Computed values

When nitrogen substituting for oxygen near the interface of amorphous HfO2 on amorphous InGaZn4O7 (z = 0.2 Å into a-InGaZn4O7 (z = 0 at interface 2), bonding neighbors: 2 Hf, 1 Zn) is calculated with HISS (remark: one site in one model; shallow levels aren't counted; includes a wider rearrangement of the stack; a more oxidized form may be more stable), the stable charge with the Fermi level at the VBM of amorphous InGaZn4O7 is 5 e and the stable charge with the Fermi level at the CBM of amorphous InGaZn4O7 is -1 e.